{"compound": "orthorhombic MgS3", "space_group": "Pmm2", "method": "PBE", "heat of formation [eV per atom]": -0.41}
{"compound": "orthorhombic YGaTe2H2", "space_group": "Pmm2", "method": "PET-MAD-S 1.6 (machine-learned potential)", "heat of formation [eV per atom]": -0.43}
{"compound": "GaYO3", "space_group": "P3m1", "method": "PBEsol", "heat of formation [eV per atom]": -2.64}
{"compound": "ZrV4N5", "space_group": "R-3m", "method": "AM05", "remark": "doubtful: it includes the strain energy of another functional's geometry", "heat of formation [eV per atom]": -1.42}